First-principles data

Formula; Symmetry; System; Method; Remark; Result
trigonal ordered Ga₀.₇₅Al₀.₂₅N; P3m1, No. 156; -; GLLB-SC; -; electron effective mass 0.24 m_e
trigonal ordered ZnS₀.₅Te₀.₅; P3m1, No. 156; -2.25% biaxial strain in (112̄0), no Poisson relaxation; DFT-LDA; without LO-TO splitting; highest phonon wavenumber at q = 0 (without LO–TO splitting) 335 cm⁻¹
trigonal Cd1 Mn1 Se2; P3m1, No. 156; lattice fixed to that of CdZnSe₂; DFT (PBEsol); -; largest atomic spin magnetic moment 4.131 μB
Pb4C3Ge; Amm2; -; PET-OMAD-S (machine-learned potential); without LO-TO splitting; highest phonon wavenumber at q = 0 (without LO–TO splitting) 476 cm⁻¹